DFT results

Q: What does DFT (PBEsol) give for ordered Sc0.75Al0.25N (space group P3m1, #156) (using the Ga3AlN4 cell parameters)?
A: The mean nearest-neighbour distance is 1.901 Å and the mean distance d_avg of the 4 nearest atoms from the Sc site is 1.961 Å.

Q: What does DFT (PBEsol) give for ordered Cs0.5Rb1.5PdC2 (space group Cm, #8)?
A: The volume is 26.5 Å^3/atom.

Q: What does DFT (PBEsol) give for L12 LaSn3 (space group Pm-3m)?
A: The ρ_calc is 7.761 g cm⁻³, the mean nearest-neighbour distance is 3.346 Å, the length of lattice vector a is 4.731 Å and the mean distance d_avg of the 12 nearest atoms from the Sn site is 3.346 Å.
Experiment gives it a = 4.782 Å (ordered Cu3Au type).

Task: estimate the HSE06 hybrid DFT result for SnZnS2 (space group P-4m2, #115).
Answer: calculated direct gap E_g,dir 1.687 eV